DFT results

Q: What does transition-state theory on optB88-vdW//r2SCAN+rVV10 give for the reaction [C5H7O2]* + RuCp2 → C5H5* + [C5H7O2]Ru(C5H5) (RuCp2 = bis(cyclopentadienyl)ruthenium) at a full inhibitor layer of acetylacetone (enol) (bound by Hacac + NH2* → C5H7O2* + NH3; 3.4 per nm²) on amorphous Si₃N₄ with 4.3 NH₂ and 4.3 NH per 100 Å² of surface (1.16 nm² surface unit cell, gas-phase pressure of 10 Pa) (remark: not checked against measurements; from a constrained structure, not a true saddle; its edge-sharing tetrahedra may be unusually reactive; one patch of a glass that a learned potential made; the slab has a lower form; with estimated vibrations)?
A: The base-10 logarithm of the unimolecular rate constant from the adsorbed state in s⁻¹ at 250 °C is -53.6.

Q: What does transition-state theory on optB88-vdW//r2SCAN+rVV10 give for the reaction O-[C5H13O2Si]* + HfCl4 → O-HfCl3* + [C5H13O2Si]Cl at a full inhibitor layer of trimethoxy(propyl)silane (bound by Si(nPr)(OMe)3 + H* → SiC5H13O2* + CH4O; 2.8 per nm²) on amorphous SiO₂ surface with an OH density of 4.1 nm⁻² (1.45 nm² surface unit cell, gas-phase pressure of 10 Pa) (remark: not checked against measurements; one patch of a glass that a learned potential made; the slab has a lower form; with estimated vibrations)?
A: The base-10 logarithm of the unimolecular rate constant from the adsorbed state in s⁻¹ at 250 °C is -13.9.

Q: What does transition-state theory on optB88-vdW//r2SCAN+rVV10 give for the reaction O-H* + AlMe2(OiPr) → O-AlMe2* + iPrOH (AlMe2(OiPr) = isopropoxodimethylaluminium) at a full inhibitor layer of aniline (bound by aniline + OH* → C6H6N* + H2O; 4.5 per nm²), less one molecule per cell, on amorphous Al2O3 with 7.2 OH per nm² (1.11 nm² cell, gas at 10 Pa) (remark: not checked against measurements; an unconfirmed saddle; one patch of a glass that a learned potential made; the slab has a lower form; with estimated vibrations)?
A: The base-10 logarithm of the unimolecular rate constant from the adsorbed state in s⁻¹ at 250 °C is 4.6.

Q: What does transition-state theory on HSE06-D3(BJ)//r2SCAN+rVV10 give for the reaction O-H* + Hf(OtBu)4 → O-Hf(OtBu)3* + tBuOH (Hf(OtBu)4 = tetrakis(tert-butoxo)hafnium) at a full inhibitor layer of butylphosphonic acid (bound by BuPO3H2 + OH* → PC4H10O3* + H2O; 3.3 per nm²) on amorphous HfO2 with 6.7 OH per nm² (1.19 nm² cell, gas at 10 Pa) (remark: not checked against measurements; crowded by its periodic images; from a constrained structure, not a true saddle; one patch of a glass that a learned potential made; other bonds change too; with estimated vibrations)?
A: The base-10 logarithm of the unimolecular rate constant from the adsorbed state in s⁻¹ at 250 °C is -61.3.